{"formula": "clean TiN(100) surface", "case": "MoCl5 adsorbed on a full inhibitor layer of imidazole (bound by imidazole → C3H3N2* + ½ H2; 3.9 per nm²), less one molecule per cell,, slab cell with a surface area of 1.78 nm²", "xc": "r2SCAN+rVV10", "remark": "the inhibitors move aside, over an unknown barrier", "d_min(Cl_molecule–Ti_surface) [Å]": 2.38, "z(Mo, precursor) − z(top heavy atom, undisturbed layer) [Å]": -2.1, "net QTAIM (Bader) charge of the adsorbed species [e]": -1.18}